Simulation summary

compound & functional & remark & segregation energy from its most stable site in bulk W (negative if bound) [eV] \\
\hline
Ti diffusion along the Σ3 (111)[1-10] symmetric tilt grain boundary in bcc W & PBEsol & the same calculation in r2SCAN missed its lab check & 0.18 \\